Simulation summary

According to ωB97M-V//r²SCAN+rVV10, B(NMe2)3 adsorbed on α-cristobalite SiO2(101) with 4.9 single silanols per nm² (coverage 0.61 per nm², intact) (remark: the same calculation in r2SCAN+rVV10 missed its lab check) has an adsorption energy (negative if bound) of -0.84 eV.
According to RPBE, MeNH2 adsorbed on bare W(110) (molecularly adsorbed at 0.88 per nm²) (remark: the same calculation in r2SCAN+rVV10 missed its lab check) has an adsorption energy (negative if bound) of -0.79 eV.
According to HSE06-D3//r²SCAN+rVV10, acetylacetone (enol) adsorbed on hydroxylated rutile SnO2(110), with 4.7 terminal OH and 4.7 bridging OH per nm² (molecularly adsorbed at 0.78 per nm²) (remark: not checked against measurements; depends on the slab's thickness) has an adsorption energy (negative if bound) of -0.79 eV.
At the rev-vdW-DF2 level, the HCl adsorption complex on clean Ni(111) (molecularly adsorbed at 1.20 per nm²) (remark: the same calculation in r2SCAN+rVV10 missed its lab check; at best metastable, as a reacted form is lower in r2SCAN+rVV10) shows an adsorption energy (negative if bound) of -0.23 eV.